First-principles data

When Si₀.₈₃Mg₀.₁₇O₀.₄₅N₀.₉₂ glass is calculated with DFT (r2SCAN) (remark: a learned potential made the glass), the εs is 8.434.
When In₂O₃–SnO₂–Ga₂O₃–ZnO glass (32.9 mol% In₂O₃, 38.6 mol% SnO₂, 10 mol% Ga₂O₃, 18.6 mol% ZnO) is calculated with DFT (r2SCAN) (remark: a learned potential made the glass), the εs is 14.842.
We ran DFT (r2SCAN) on Si₀.₇₈Al₀.₂₂O₁.₀₉N₀.₅₄ glass (remark: a learned potential made the glass) and found that its εs is 6.262.
When Si₀.₆₉La₀.₃₁O₁.₂₃N₀.₄₁ glass is calculated with DFT (r2SCAN) (remark: a learned potential made the glass), the εs is 11.389.
When SiO₂–GeO₂–SrO glass (52 mol% SiO₂, 33 mol% GeO₂, 15 mol% SrO) is calculated with DFT (r2SCAN) (remark: a learned potential made the glass), the εs is 5.933.
When Ga₂O₃–SiO₂ glass (65.3 mol% Ga₂O₃, 34.7 mol% SiO₂) is calculated with DFT (r2SCAN) (remark: a learned potential made the glass), the εs is 9.277.
When Si₀.₇₉Sr₀.₁₄Ba₀.₀₇O₁.₄₂N₀.₂₅ glass is calculated with DFT (r2SCAN) (remark: a learned potential made the glass), the εs is 6.868.
We ran DFT (r2SCAN) on Al₂O₃–SiO₂–B₂O₃ glass (41.1 mol% Al₂O₃, 45 mol% SiO₂, 14 mol% B₂O₃) (remark: a learned potential made the glass) and found that its εs is 5.991.
We ran DFT (r2SCAN) on amorphous In46Zn33Sn21 oxide (remark: a learned potential made the glass) and found that its εs is 15.416.
We ran DFT (r2SCAN) on amorphous In43Ga40Zn17 oxide (remark: a learned potential made the glass) and found that its εs is 14.000.
We ran DFT (r2SCAN) on amorphous Hf80Si15Al5 oxide (remark: a learned potential made the glass) and found that its εs is 15.504.
When B₂O₃–La₂O₃–Al₂O₃ glass (57 mol% B₂O₃, 31 mol% La₂O₃, 12 mol% Al₂O₃) is calculated with DFT (r2SCAN) (remark: a learned potential made the glass), the εs is 11.293.
We ran DFT (r2SCAN) on HfO₂–La₂O₃ glass (77.3 mol% HfO₂, 22.7 mol% La₂O₃) (remark: a learned potential made the glass) and found that its εs is 21.741.
We ran DFT (r2SCAN) on amorphous B55Si24Y21 oxide (remark: a learned potential made the glass) and found that its εs is 6.918.
When amorphous Al75Ba20Si5 oxide is calculated with DFT (r2SCAN) (remark: a learned potential made the glass), the εs is 9.347.
When Hf₀.₈₁Al₀.₁₂Si₀.₀₇O₁.₆₉N₀.₁₇ glass is calculated with DFT (r2SCAN) (remark: a learned potential made the glass), the εs is 16.600.